First-principles data

| compound | space group | method | remark | total magnetic moment per atom [μB/atom] |
|---|---|---|---|---|
| BaNbO₂N | P4mm, no. 99 | r²SCAN+rVV10 | - | 0.00 |
| SmTaC₂ | R3̄m, no. 166 | r2SCAN | 4f moments left out | 0.00 |